DFT results

PBEsol predicts that antipolar orthorhombic (Pbca) Hf0.5Zr0.5O2 with Al on 6.25% of the cation sites, Sc on 6.25% of the cation sites and compensating vacancies on 3.12% of the O sites (stress-free, one quasi-random Hf14Zr14Al2Sc2O62 cell) (remark: not checked against measurements; a more distorted form of the stress-free polar phase is lower) has an energy relative to the polar Pca21 phase of -11.5 meV per formula unit. PBEsol gives Sr:HfO<sub>2</sub> in the antipolar Pbca phase, 6.25 cation% Sr, with compensating V_O on 3.12% of O sites (unstressed, disorder represented by a single Hf<sub>30</sub>Sr<sub>2</sub>O<sub>62</sub> quasirandom cell) (remark: not checked against measurements) an energy relative to the polar Pca21 phase of -22.9 meV per formula unit. r²SCAN+rVV10 predicts that Fe-doped, O-deficient tetragonal HfO<sub>2</sub> (P42/nmc) with Fe on 18.8% of cation sites and compensating vacancies on 4.69% of O sites (unstressed, disorder represented by a single Hf<sub>26</sub>Fe<sub>6</sub>O<sub>61</sub> quasirandom cell) (remark: this method missed its lab check; the tetragonal cell is distorted, and is tetragonal only on average) has an energy relative to the polar Pca21 phase of -19.4 meV per formula unit. r²SCAN+rVV10 predicts that monoclinic P21/c HfO<sub>2</sub> with 12.5% cation-site Nd doping and 3.12% of O sites vacant for charge compensation (unstressed, disorder represented by a single Hf<sub>28</sub>Nd<sub>4</sub>O<sub>62</sub> quasirandom cell) (remark: not checked against measurements; the polar phase is strongly distorted) has an energy relative to the polar Pca21 phase of -10.3 meV per formula unit. HSE06 on r²SCAN+rVV10 geometries predicts that antipolar orthorhombic (Pbca) ZrO2 with Si on 6.25% of the cation sites, with the dopants filling adjacent cation planes in turn, normal to the polar phase's c axis (stress-free, Zr30Si2O64 cell) (remark: not checked against measurements) has an energy relative to the polar Pca21 phase of 2.4 meV per formula unit. PBEsol gives tetragonal (P42/nmc) ZrO2 with La on 12.5% of the cation sites and compensating vacancies on 3.12% of the O sites, with the dopants clustered on neighbouring sites (stress-free, Zr28La4O62 cell) (remark: the same calculation in r2SCAN+rVV10 missed its lab check; the polar phase is strongly distorted; the tetragonal cell is distorted, and is tetragonal only on average) an energy relative to the polar Pca21 phase of -33.2 meV per formula unit. LDA predicts that C-doped antipolar orthorhombic Pbca ZrO<sub>2</sub> with 3.12% of the cation sites occupied by C (unstressed, disorder represented by a single Zr<sub>31</sub>CO<sub>64</sub> quasirandom cell) (remark: not checked against measurements) has an energy relative to the polar Pca21 phase of -9.3 meV per formula unit. PBEsol gives Y/Ti co-doped Hf<sub>0.5</sub>Zr<sub>0.5</sub>O<sub>2</sub> (12.5/6.25 cat.%, antipolar o-phase, Pbca) with 3.12% of its O sites vacant for charge balance (unstressed, disorder represented by a single Hf<sub>13</sub>Zr<sub>13</sub>Y<sub>4</sub>Ti<sub>2</sub>O<sub>62</sub> quasirandom cell) (remark: not checked against measurements) an energy relative to the polar Pca21 phase of -5.9 meV per formula unit. LDA gives P21/c-phase ZrO<sub>2</sub> with 3.12% of cation sites Al, 3.12% of cation sites Y and 1.56% of O sites vacant to compensate charge (unstressed, disorder represented by a single Zr<sub>30</sub>AlYO<sub>63</sub> quasirandom cell) (remark: not checked against measurements) an energy relative to the polar Pca21 phase of -38.4 meV per formula unit. HSE06 on r²SCAN+rVV10 geometries predicts that antipolar Pbca ZrO<sub>2</sub> doped with 12.5 cat.% Ce that successively fills adjacent cation planes perpendicular to the b axis of the polar phase (Zr<sub>28</sub>Ce<sub>4</sub>O<sub>64</sub> supercell, cell shape and volume relaxed to zero stress) (remark: not checked against measurements) has an energy relative to the polar Pca21 phase of 0.9 meV per formula unit. HSE06 on r²SCAN+rVV10 geometries gives Y/Ge co-doped Hf<sub>0.5</sub>Zr<sub>0.5</sub>O<sub>2</sub> (12.5/6.25 cat.%, antipolar o-phase, Pbca) with 3.12% of its O sites vacant for charge balance (unstressed, disorder represented by a single Hf<sub>13</sub>Zr<sub>13</sub>Y<sub>4</sub>Ge<sub>2</sub>O<sub>62</sub> quasirandom cell) (remark: not checked against measurements) an energy relative to the polar Pca21 phase of 11.9 meV per formula unit. PBEsol gives antipolar orthorhombic (Pbca) ZrO2 with Zn on 6.25% of the cation sites and compensating vacancies on 3.12% of the O sites (stress-free, one quasi-random Zr30Zn2O62 cell) (remark: not checked against measurements) an energy relative to the polar Pca21 phase of -6.0 meV per formula unit. r2SCAN predicts that Ca:HfO<sub>2</sub> in the antipolar Pbca phase, 9.38 cation% Ca, with compensating V_O on 4.69% of O sites (unstressed, disorder represented by a single Hf<sub>29</sub>Ca<sub>3</sub>O<sub>61</sub> quasirandom cell) (remark: not checked against measurements; the polar phase is strongly distorted; a more distorted form of the stress-free polar phase is lower) has an energy relative to the polar Pca21 phase of -14.6 meV per formula unit. PBEsol gives HfO<sub>2</sub>:Al,Ce (Pbcn, cation fractions 12.5% Al and 6.25% Ce, compensating V_O on 3.12% of O sites) (unstressed, disorder represented by a single Hf<sub>26</sub>Al<sub>4</sub>Ce<sub>2</sub>O<sub>62</sub> quasirandom cell) (remark: not checked against measurements) an energy relative to the polar Pca21 phase of 45.1 meV per formula unit. HSE06 on r²SCAN+rVV10 geometries gives tetragonal (P42/nmc) Hf0.5Zr0.5O2 with Nb on 6.25% of the cation sites and N on 3.12% of the anion sites (stress-free, one quasi-random Hf15Zr15Nb2O62N2 cell) (remark: the same calculation in r2SCAN+rVV10 missed its lab check) an energy relative to the polar Pca21 phase of 43.5 meV per formula unit. r²SCAN+rVV10 predicts that Mg-doped, O-deficient tetragonal HfO<sub>2</sub> (P42/nmc) with Mg on 3.12% of cation sites and compensating vacancies on 1.56% of O sites (unstressed, disorder represented by a single Hf<sub>31</sub>MgO<sub>63</sub> quasirandom cell) (remark: this method missed its lab check) has an energy relative to the polar Pca21 phase of 60.8 meV per formula unit.